{"formula": "Au2Nb5Ta3", "sg": "Amm2, orthorhombic", "case": "at 2 GPa", "xc": "DFT-PBEsol", "remark": "without LO-TO splitting", "ω_max(Γ) [cm⁻¹]": 226}
{"formula": "AgCaSe4SrY", "sg": "P2/m, monoclinic", "case": "+1.6% biaxial strain in the (001) plane, other dimensions held", "xc": "DFT-PBEsol", "remark": "without LO-TO splitting", "ω_max(Γ) [cm⁻¹]": 220}